{"formula": "SnCeSrBaO₆", "sg": "Pmmm", "xc": "DFT (PBEsol)", "remark": "doubtful: the cell and its end members may not have kept one structure", "mixing energy relative to Ba₂CeSnO₆ and Sr₂CeSnO₆ in the P4/mmm structure [meV atom⁻¹]": 0.597}